Calculated properties

Compound  Space group  Case  Theory  Calculated band gap [eV]  expt.
Co5Cu3  R-3m  -  BEEF-vdW  0.00  -
BaSrMnVO6  F-43m  -  AM05  0.00  -
AlGaS2Te  Cc  -  r²SCAN  2.39  -
SrAg3  Pnma  -  r2SCAN+SOC  0.00  -
Co2TaSi2  I4/mmm  +1.2% biaxial strain in the (100) plane  r²SCAN  0.00  -
Rb3TcO4  I-42m  -  r²SCAN  1.24  -
K4Na2SbBi  P-6m2  -  PBE0  1.22  -
Ti8FeCo3In4  P1  at 8 GPa  HSE06  0.00  -
zirconium trisulfide (ZrS3)  Cmcm  at 4.5 GPa  rev-vdW-DF2  0.59  ZrS3 (monoclinic, P21/m) at ambient pressure: optical gap = 2.17 eV (single crystal, optical transmission)
In4AlPAs4  Imm2  -  r²SCAN  0.57  -
Y3CuSe6  P-1  +2% uniaxial strain along [001]  r²SCAN  0.00  -
InGaBi2  I-42d  -  GGA-PBEsol  0.00  -